Computed values

According to r²SCAN, a vacancy of Al next to a vacancy of N in wurtzite AlN in P63mc (net spin 0 μB at charge +2 and 1 μB at charge +1) (remark: the spin is unsure; may be a broken-symmetry spin state) has a mass-weighted displacement ΔQ between the charge states (+2/+1) of 1.10 amu^½ Å and a largest displacement of an atom between the charge states (+2/+1) of 0.10 Å.